Ba2OsInO6 (Fm-3m), neutral O vacancy, 40-atom cell, from the pure elements / r2SCAN (remark: not the ground state) / defect formation energy: 4.61 eV
InGa6P2As5 (Cm), As_Ga[0] (site 1 of 6), 28-atom supercell, elemental reference states / mBEEF (remark: doubtful: it includes the strain energy of another functional's geometry) / defect formation energy: 2.39 eV
Pb3SnSe3Te (Amm2), V_Te[0], 32-atom supercell, elemental reference states / LDA (remark: doubtful: it includes the strain energy of another functional's geometry) / defect formation energy: 2.55 eV
Ba2Mg3Al (R-3m), V_Al[0], 24-atom supercell, elemental reference states / PET-OMat-S (machine-learned potential) / defect formation energy: 0.41 eV